Computed values

CAM-B3LYP run on C8H6S2 (space group P21/c, No. 14), +2.4% shear, axes [001] and [010] finished: computed electronic band gap = 6.19 eV
B3PW91 run on PbMg2Se2Te (space group Immm, No. 71) finished: computed electronic band gap = 1.50 eV
r2SCAN meta-GGA run on Pb3ZrTi2O9 (space group Cm, No. 8) finished: formation energy per atom = -2.64 eV per atom
DFT (PBEsol) run on HfPdHg2 (space group P4/mmm, No. 123) finished: density of states N(E) averaged over approximately EF ± 0.2 eV = 0.816 states/eV per atom
PET-OMAD-S (machine-learned potential) run on Ga5Sn2 (space group C2/m) (remark: without LO-TO splitting) finished: highest-frequency Γ mode without LO–TO splitting = 146 1/cm
r2SCAN meta-GGA run on Al5N3Sb2 (space group I4/mmm) finished: ρ_calc = 4.482 g cm⁻³, mean nearest-neighbour distance = 2.192 angstrom, lattice constant a = 2.807 angstrom, c lattice constant = 39.54 angstrom, average distance from the Sb site to its 4 nearest neighbors = 2.807 angstrom
DFT (PBEsol) run on TaAu (space group P4/mmm, No. 123) finished: formation energy per atom = -0.08 eV per atom
r2SCAN meta-GGA run on NiSi2P3 (space group Imm2, No. 44), under uniaxial strain of +1.5% in the [001] direction finished: computed electronic band gap = 0.00 eV